According to HSE06 ΔSCF on r²SCAN+rVV10 geometries, a surface Zr atom (bonded to 6 O, and to S of the adsorbate; 1.6 Å below the adsorbate-free surface's top heavy atom) beside intact adsorbed H2S on ZrO$_2$($\bar{1}$11) (monoclinic, hydroxylated, bridging OH at 4.5 nm⁻²) (adsorption density 0.75 nm⁻²) (remark: its lab check passed, but had no case like this; its calibration, in a metal, may not carry over; at best metastable, as a reacted form is lower; less sure for a transition metal in a compound) has an E$_B$(Zr 3d5/2) (adsorbate-free surface E$_{vac}$ = 0, calibrated to one experimental line) of 185.87 eV.